DFT results

crystal & symmetry & method & energy of formation [eV per atom] \\
\hline
GaZr2C & P63/mmc, #194 & r2SCAN & -0.87 \\
rubidium silicide & P3m1, #156 & LDA & 0.04 \\